Computed values

- Tl4US4 (C2/m): r²SCAN+rVV10 formation energy per atom -0.94 eV atom⁻¹
- C<sub>12</sub>H<sub>14</sub>O<sub>10</sub> (#2): r²SCAN+rVV10 formation energy per atom -0.63 eV atom⁻¹